ligand-exchange pathway from WOF₄ + In(CH₃)₃ to WO(CH₃)F₃ + In(CH₃)₂F in the gas phase by ωB97X-D3(BJ) => W–C internuclear separation for the new bond in the first-listed product 2.11 Å, Mayer bond order (MBO) of the newly formed W–C bond in the first product 1.05, W Hirshfeld charge (first product) 0.92 e, In-F distance (new bond, second product) 1.98 Å, In–F Mayer bond order in the second product (new bond) 0.78, Hirshfeld charge at the In center of the second product 0.68 e